Calculated properties

When LiNb3O8 in C2/c is calculated with r2SCAN, the elastic constant (C44) is 59.2 GPa, the elastic constant (C55) is 71.7 GPa, the elastic constant (C66) is 52.2 GPa, the elastic constant (C15) is 11.6 GPa, the elastic constant (C25) is 10.8 GPa and the elastic constant (C35) is 12.0 GPa.
When AgBi5Te8 in #216 is calculated with r²SCAN+rVV10, the elastic constant (C11) is 46.8 GPa, the elastic constant (C12) is 40.0 GPa and the elastic constant (C44) is 6.2 GPa.
When La6Bi3Sb2Te in C2/m is calculated with r²SCAN+rVV10, the elastic constant (C44) is 60.0 GPa, the elastic constant (C55) is 26.1 GPa, the elastic constant (C66) is 22.3 GPa, the elastic constant (C15) is 17.3 GPa, the elastic constant (C25) is -9.3 GPa and the elastic constant (C35) is -7.6 GPa.
When MoPd4Cu in Pmmm is calculated with r2SCAN, the elastic constant (C11) is 339 GPa, the elastic constant (C12) is 164 GPa, the elastic constant (C13) is 108 GPa, the elastic constant (C22) is 270 GPa, the elastic constant (C23) is 170 GPa and the elastic constant (C33) is 334 GPa.
We ran r2SCAN on Ti4Cu2Ga5 in P2/m and found that its elastic constant (C11) is 233 GPa, its elastic constant (C12) is 82.4 GPa, its elastic constant (C13) is 73.2 GPa, its elastic constant (C22) is 167 GPa, its elastic constant (C23) is 84.5 GPa and its elastic constant (C33) is 225 GPa.
When C9H20LiN3O2S in P-1 is calculated with r²SCAN+rVV10, the elastic constant (C45) is -1.3 GPa, the elastic constant (C46) is -0.7 GPa and the elastic constant (C56) is -0.4 GPa.
We ran r2SCAN on LiSmP4O12 in #15 and found that its elastic constant (C46) is 3.9 GPa.
When LiSr3IrO6 in #15 is calculated with r2SCAN, the elastic constant (C11) is 164 GPa, the elastic constant (C12) is 66.7 GPa, the elastic constant (C13) is 72.0 GPa, the elastic constant (C22) is 189 GPa, the elastic constant (C23) is 74.9 GPa and the elastic constant (C33) is 174 GPa.